Crystal & Symmetry & System & measured & Method & Result \\
\hline
rhombohedral ordered SnS$_{0.5}$Se$_{0.5}$(11$\bar{2}$0) & R$\bar{3}$m & 6.3 Å slab & - & PET-MAD-S 1.6 (machine-learned potential) & surface energy 0.54 J/m² \\
InI & - & slab model of the (010) surface, about 12 Å thick, with sodium in place of the outermost indium & - & LDA & theoretical band gap 1.40 eV \\
trigonal Cu$_{5}$Au$_{4}$Zn$_{3}$ & P321 & - & - & PBE & density of states within about 0.4 eV of the Fermi level 0.300 states/eV per atom; energy of mixing from Cu3Zn and Au3Zn in the P-6m2 structure -3.589 meV/atom \\
monoclinic Pt$_{3}$Zn$_{3}$Al$_{2}$ & Pm & - & - & AM05 & density of states within about 0.4 eV of the Fermi level 0.288 states/eV per atom \\
cubic CsKSnCl$_{6}$(110) & F$\bar{4}$3m & 7.4 Å slab & - & PBE0@PBE & ionization potential 8.60 eV \\
hexagonal AlNb$_{2}$(11$\bar{2}$0) & P6$_{3}$/mmc & 4.6 Å slab & - & PBEsol & density of states within about 0.2 eV of the Fermi level 0.962 states/eV per atom \\
BiSb$_{3}$S$_{3}$Te$_{3}$ & - & 2D form & - & r2SCAN & theoretical widest gap near the Fermi level 0.907 eV; theoretical gap between filled and empty levels 0.907 eV \\
monoclinic TaWSi$_{4}$(100) & C2/m & 16.0 Å slab & - & PBEsol & surface energy 2.46 J/m² \\
monoclinic Mg$_{3}$As$_{2}$ & C2/m & - & Mg3As2 (cubic, Ia-3): band gap 2.6 eV & HSE06 & theoretical band gap 1.50 eV \\
monoclinic CsGeBr$_{2}$I & Pm & neutral Br$_{i}$ center, 30-atom host supercell, chemical potentials taken from the elemental phases & - & PBEsol & defect formation energy -0.29 eV \\
Pt2Mo-type VNi$_{2}$(110) & Immm & 10.2 Å slab & - & optB86b-vdW & work function 5.06 eV \\
orthorhombic ordered Si$_{0.5}$Ge$_{0.5}$O$_{2}$ & Pnc2 & vanadium replacing germanium, sublattice concentration 1/4 & - & PBE & lattice constant a 4.715 Å; lattice constant b 4.261 Å; lattice constant c 5.230 Å; mean distance from the doped site to its 6 nearest neighbours 1.925 Å; change in volume per atom 0.721 % \\